Calculated properties

## LaCoZr2N4 in Cmcm
r²SCAN results
nearest neighbours (Co–N): 1.93 Å
nearest neighbours (Zr–N): 2.14 Å
nearest neighbours (La–N): 2.47 Å

## RhBi2 in C2/m
r²SCAN+rVV10 results
bulk modulus: 50 GPa